DFT results

r2SCAN+rVV10 run on monoclinic copper manganese indium selenide (CuMnInSe₃) [Cm] finished: shear modulus = 19 GPa, Young's modulus = 52 GPa
r2SCANh run on monoclinic SbB₃O₆ [C2] finished: volume = 11.0 Å³ per atom
r2SCAN with the coupling to phonons run on orthorhombic intermetallic DyNiGa₄ [Cmcm] finished: Sommerfeld coefficient γ in r2SCAN, with any correction for spin-orbit coupling = 6.20 mJ/(mol K²)
r2SCAN meta-GGA run on monoclinic intermetallic Zr₂Fe₇ [C2/m] finished: net moment = 1.73 μB per atom